Computed values

Formula & Space group & Case & expt. & Functional & Lattice constant a [Å] & Lattice constant c [Å] & Density [g/cm³] & Mean distance to the nearest neighbour [Å] & Shortest distance from Si to its first shell of neighbours [Å] & Longest distance from Si to its first shell of neighbours [Å] \\
\hline
hexagonal diamond Si & P6$_3$/mmc & (11$\bar{2}$0) plane strained biaxially by +2% & unstrained Si (cubic, Fd-3m): density = 2.33 g/cm³ (298 K); unstrained Si (δ-Si, α-La type, P63/mmc): a = 3.8, c = 6.28 Å (decompressed from β-Si) & HSE & 3.881 & 6.456 & 2.248 & 2.365 & 2.365 & 2.407 \\